First-principles data

F-43m NiMnSb(110) on I-42d CdSnAs2(110) | r2SCAN+rVV10 | shortest distance across 2.33 Å | interface dipole -0.02 eV
I4/mmm WSi2(101) on P6_3/mmc BaAgSb(0001) | r2SCAN+rVV10 | shortest distance across 3.35 Å | interface dipole 3.62 eV
Cmcm ZrSi2(021) on F-43m AlAs(110) | r2SCAN+rVV10 | shortest distance across 2.34 Å | interface dipole 0.47 eV
C2/m Nb2Se(001) on P-3m1 La2O3(0001) | r2SCAN+rVV10 | shortest distance across 2.00 Å | interface dipole 0.74 eV
P4_2/mnm MoO2(100) on R-3m CuInO2(11-20) | r2SCAN+rVV10 | shortest distance across 2.01 Å | interface dipole 1.04 eV
Im-3m Mo(110) on Cmcm InPO4(011) | r2SCAN+rVV10 | shortest distance across 2.09 Å | interface dipole -1.32 eV
P4/nmm ZrSiS(001) on P4_2/mnm GeO2(100) | r2SCAN+rVV10 | shortest distance across 2.97 Å | interface dipole -0.94 eV
I4/mmm ZrAl3(001) on Fm-3m NaF(100) | r2SCAN+rVV10 | shortest distance across 2.37 Å | interface dipole 2.96 eV
I4/mmm Ba2ZrS4(001) on P-43m Cu3TaSe4(100) | r2SCAN+rVV10 | shortest distance across 2.16 Å
I4/mcm Zr2Ni(110) on I4_1/amd NbBO4(110) | r2SCAN+rVV10 | shortest distance across 2.10 Å | interface dipole -2.96 eV
Cmcm Fe3Al2Si4(021) on Fm-3m NaF(100) | r2SCAN+rVV10 | shortest distance across 1.79 Å | interface dipole 2.21 eV
P6_3/mmc Li3As(0001) on R-3c LaAlO3(01-12) | r2SCAN+rVV10 | shortest distance across 1.78 Å
P42/mnm MoO2(101) on P63/mmc BaAgSb(0001) | r2SCAN+rVV10 | shortest distance across 2.60 Å | interface dipole 1.98 eV
Pm-3m TiRe(110) on R3c BiFeO3(11-20) | r2SCAN+rVV10 | shortest distance across 2.01 Å | interface dipole 1.46 eV
Fm-3m HfN(100) on F-43m AlAs(110) | r2SCAN+rVV10 | shortest distance across 2.66 Å | interface dipole -2.79 eV
I4/mmm NbGa3(001) on P-4m2 Ga2AsP(100) [zincblende (110)] | r2SCAN+rVV10 | shortest distance across 2.57 Å | interface dipole -0.30 eV